compound & space group & system & theory & remark & result \\
\hline
amorphous Si3N4 with 4.3 NH2 and 4.3 NH per nm² & - & reaction N-H* + Hf(OiPr)4 → N-Hf(OiPr)3* + iPrOH (Hf(OiPr)4 = tetraisopropoxohafnium) at a full inhibitor layer of acetylacetone (enol) (bound by Hacac + NH2* → C5H7O2* + NH3; 3.4 per nm²), 1.16 nm² cell & optB88-vdW//r2SCAN+rVV10 & not checked against measurements; crowded by its periodic images; from a constrained structure, not a true saddle; its edge-sharing tetrahedra may be unusually reactive; one patch of a glass that a learned potential made; the slab has a lower form & activation barrier (from the adsorbed state) 5.63 eV \\
one ruthenium adatom on a 1×1 commensurate platinum overlayer two atomic layers thick on Ir(111) & - & - & r2SCAN+rVV10 & the added element's arrangement is assumed & distance to the nearest Pt atom (at the easiest hop's saddle) 2.45 Å; height above the clean surface's outermost atom (at the easiest hop's saddle) 1.92 Å; Bader charge (at the easiest hop's saddle) 0.57 e; magnitude of its Hirshfeld spin moment (at the easiest hop's saddle) 3.01 μB \\
β-gallium(III) oxide & - & Cl on the O site, lowest formation energy configuration for each q & HSE06 & not checked against measurements & relaxation volume (charge +1, Fermi level at the valence band top) 9.7 Å³; relaxation volume (charge +1, Fermi level at the conduction band bottom) 17.1 Å³; slope of the formation energy with tensile biaxial strain in the (001) plane (charge +1, Fermi level at the valence band top) -104 meV/%; slope of the formation energy with tensile strain under uniaxial stress along [100] (charge +1, Fermi level at the valence band top) -6 meV/% \\
ruthenium & P6$_{3}$/mmc, hexagonal & foreign Sn atom on the (0001) crystal face, substitutional Sn on a mid-terrace top-layer Ru site, one every 8.1 Å along the step direction, B-type step (close-packed, triangular microfacet), unreconstructed stepped (01$\bar{1}$9) surface with alternating A/B steps and terraces averaging 10.5 Å wide & PBEsol & converged only to about 0.04 eV & change in the work function from the clean surface's -0.04 eV \\